HSE06 hybrid DFT run on F3TlYb in Pm-3m finished: strong optical absorption onset E_onset at 10 μm⁻¹ = 5.814 eV, optical reflectivity at a wavelength of 589 nm = 6.162 %, 589 nm refractive index = 1.660, optical extinction coefficient at a wavelength of 589 nm = 0.000, 193 nm refractive index = 2.160, optical extinction coefficient at a wavelength of 193 nm = 0.345